Calculated properties

- AgIn5S4Se4 (P-42m), Zr substituting for In (next to 2 S and 2 Se), 1 in 10: DFT-PBEsol calculated widest gap near the Fermi level 0.293 eV, calculated gap between filled and empty levels 0.000 eV
- Ba5P4 (No. 64), (001) surface plane, 12.5 Å film: DFT-HSE06 surface energy 0.40 J/m²